Simulation summary

Formula & Space group & System & Method & Relative enthalpy ΔH vs. the P$\bar{4}$m2 polymorph [meV atom⁻¹] \\
\hline
SiZrO$_4$ & P2$_1$/c & pressurized to 3 GPa & PET-OMat-S (machine-learned potential) & -325.9 \\
fergusonite LuTaO$_4$ & C2/c & pressurized to 5 GPa & SevenNet-l3i5 (machine-learned potential) & -163.7 \\